Calculated properties

Within WC, Al4SbTe3 (I4/mmm, no. 139) is found to have a theoretical bandgap energy of 0.0 eV.
SrInB2O6 (R-3) was studied in DFT (PBEsol), where its mean density of states in a window of roughly ±0.4 eV centred on EF equals 0.469 states/eV per atom.
Within WC, a (001)-oriented Au3Ag2In2 surface (P-1, no. 2) (13.2 Å thick) is found to have a vacuum work function of 3.9 eV.
Within PET-OMat-S (machine-learned potential), a sheet of HfZrVS6 (P312, no. 149) (1L) (remark: doubtful: it includes the strain energy of another functional's geometry) is found to have a formation enthalpy of -1.3 eV atom⁻¹.
A neutral rhodium antisite on the bismuth site (Rh(Bi)) in La5Rh2Bi (Fmmm, no. 69) (32-atom supercell) was studied in hybrid DFT (HSE06), where its theoretical energy of the lowest unoccupied state relative to the highest occupied state equals 0.000 eV.
Cd3S2Te (Cm, no. 8) was studied in hybrid DFT (HSE06), where its theoretical width of the largest electronic gap close to EF equals 1.402 eV and its theoretical energy of the lowest unoccupied state relative to the highest occupied state equals 1.402 eV.
A bismuth dopant on a tin site (Bi(Sn)) in ZnIn2SnO6 (R3, no. 146) (1 out of 7) was studied in rMS-RPBEl (remark: doubtful: the moment doesn't fit the electron count, so bands are partly filled on this k-mesh), where its net magnetic moment of the simulation cell (spin only) equals 0.749 μ_B and its largest single-site spin moment (m_max) equals 0.125 μ_B.
Within DFT (PBEsol), a neutral Ta vacancy in TaNbO5 (Pm) (28-atom cell, from the pure elements) is found to have a ΔEf of 17.4 eV.